hybrid DFT (HSE06) gives the (100) surface of Ag5Cu3 (C2/m) (9.0 Å film) a DOS within ~0.2 eV of EF of 0.222 states/eV per atom. PBEsol+D3 gives Cd2Hg2ZnS5 (Cm, No. 8) (remark: doubtful: it includes the strain energy of another functional's geometry) a formation energy per atom of -0.6 eV per atom. DFT (r2SCAN) predicts that Sn2SiTe3S (Cm, No. 8) has an electron effective mass of 0.59 mₑ. DFT (r2SCAN) predicts that a neutral Ta vacancy (next to 12 Mn and 4 Ta) in TaMn3 (P3m1) (36-atom cell) (remark: not the ground state; doubtful) has a maximum atom-resolved spin moment of 3.620 Bohr magnetons. DFT-PBEsol predicts that NbPt2(110) surface (Immm, No. 71) (11.4 Å film) has a computed Eg of 0.0 eV. DFT (r2SCAN) gives Ag incorporated on the Si sublattice (AgSi) (site 1 of 2) in SiSe2 (P21/c, No. 14) (12.5% Ag) a computed widest DOS gap near the Fermi level EF of 1.606 eV and a computed highest occupied to lowest unoccupied eigenvalue gap of 0.000 eV. In the lab, undoped SiSe2 (phase not stated) shows a band gap of 2.4 eV. HSE03 gives a two-dimensional (2D) nanosheet of Ag2CdP2S6 (C2/c, No. 15) (1 layer) an IP of 6.6 eV. GAM gives YZn2Al2 (I4/mmm, No. 139) a compression modulus of 90 GPa. SCAN+rVV10 gives Zr incorporated on the Al sublattice (ZrAl) in Co2AlSi2 (P-3m1, No. 164) (1 in 9) (remark: doubtful: it includes the strain energy of another functional's geometry) an energy of substitution of 1.2 eV. PBEsol+D3(BJ) predicts that MgCd3S4 (P-43m, No. 215) has a compression modulus of 62 GPa. hybrid DFT (HSE06) predicts that the (111) surface of Mg3Ga (Pm-3m) (7.5 Å film) (remark: doubtful: it includes the strain energy of another functional's geometry) has a surface formation energy of 0.6 J/m2. HSE06+D3(BJ) gives Zr incorporated on the Hf sublattice (ZrHf) in ScHfTe4 (P2/m, No. 10) (1 in 4) an energy of substitution of -0.2 eV.